When chromium at the Σ19 (116)[1-10] symmetric tilt boundary of body-centered cubic Mo (one solute per 0.61 nm² of GB, occupying the most loosely packed Mo site) is calculated with DFT (r2SCAN) (remark: this method missed its lab check), the segregation energy from a substitutional site in bulk Mo (negative if bound) is -0.13 eV.

When the reaction Ga(CH3)3(g) → Ga(CH3)2* + CH3* (dissociative adsorption; Ga(CH3)2 goes to the N atom and CH3 to the B atom) at two bonded surface atoms (bare B and bare N) on clean GaN(10-10) surface (1.32 nm² surface cell) is calculated with r²SCAN+rVV10, the length of the new Ga-N bond in the product is 1.94 Å and the length of the new C-B bond in the product is 1.62 Å.

When a free-standing α-Ga₂O₃(11-20) slab (corundum, R-3c) with 4 cation layers (Miller indices referred to a 5.0 × 5.0 × 13.4 Å cell, clean surface) is calculated with one-shot HSE06 on r²SCAN+rVV10 orbitals and geometries (remark: not checked against measurements; the k-mesh can miss a band edge), the ionisation energy (mean of both faces) is 8.29 eV and the electron affinity (mean of both faces) is 4.71 eV.

When La on Hf's site next to P on Si's site in HfSiO4 (I41/amd) (charge -1, spin 1/2, about C1 symmetry, nucleus: Hf with 8 O at 2.11 to 2.27 Å, 3.68 Å from the atom with the most spin) is calculated with DD-PBE0 on HSE06 geometries (remark: this charge is never the stable one), the net spin on the atom (in its Voronoi cell) is 0.007 electrons.

When Rh interstitial migration in Ta₂N (P-31m, trigonal) is calculated with DFT (r2SCAN), the Bader charge of Rh (in the lowest state) is -1.24 e, the magnetic moment of Rh (in the lowest state) is 0 μB, the relaxation volume (in the lowest state) is 16.2 Å³, the shortest Rh-Ta distance (in the lowest state) is 2.41 Å and the shortest Rh-N distance (in the lowest state) is 2.60 Å.

When a one-layer CuInP₂Se₆ sheet adopting the CuInP₂S₆ structure (nonpolar phase at the polar phase's lattice constants, under -4% biaxial strain) is calculated with r²SCAN+rVV10 (remark: not checked against measurements; it has no polar well), the energy relative to the polar form is -0.1 meV per 10-atom cell.

We ran DLPNO-CCSD(T)/CBS//B3LYP-D4 plus ωB97M-V/SMD solvation on the bond-breaking attack of HF with H₃O⁺ on the Si–Si bond of the Si model cluster SiH(SiH₃)(OH)-SiH₃ in water (1 M pre-complexed etchant, +3 explicit H2O, associative route) (remark: this method missed its lab check) and found that its Gibbs energy barrier at 25 °C (largest rise from the reactants or any minimum reached first) is 122.6 kJ/mol and its log10 of the Eyring rate per bond in s⁻¹ (25 °C, 1 mol/L of preassociated etchant) is -8.7.

When a Zn atom (bonded to 4 O; 3.01 Å from the defect) at an O vacancy with one H 4.0 Å away (charge +1; as H on metal; the missing O was bonded to 1 In and 2 Zn; the metals nearest to the vacant site are Zn at 1.8 Å, In at 2.2 Å, Zn at 2.3 Å, In at 2.8 Å and Ga at 3.1 Å) in a-InGaZnO₄ model prepared by cooling at 270 K/ps is calculated with LAK on r²SCAN geometries (remark: such values missed their lab check; a learned potential made the glass; includes a lasting rearrangement of the glass), the quadrupole coupling C_Q of ⁶⁷Zn is 23.3 MHz.